CV2 (P-3m1), +3% uniaxial strain along [0001], other dimensions held | PET-OMat-S (machine-learned potential) (remark: without LO-TO splitting) | top zone-centre optical mode 650 cm^-1